Simulation summary

We ran r2SCAN on a dilute Se impurity in Zr3Hf4N8 (C2/m, #12) and found that its heat of solution of Se on N's site is 1.37 eV, its heat of solution of Se on N's site at saturation is 3.02 eV and its change of volume by one atom of Se on N's site is 11.3 Å³. When a dilute Se solute in TaN (P-62m) is calculated with r2SCAN, the heat of solution of Se on N's site is 4.22 eV, the heat of solution of Se on N's site at saturation is 5.44 eV and the change of volume by one atom of Se on N's site is 15.3 Å³.